First-principles data

O diffusion along the Σ = 9 (221)[1-10] symmetric tilt boundary in body-centered cubic Mo; r2SCAN (remark: this method missed its lab check); segregation energy referenced to the solute's lowest-energy site in bulk Mo (negative values favor segregation): -2.85 eV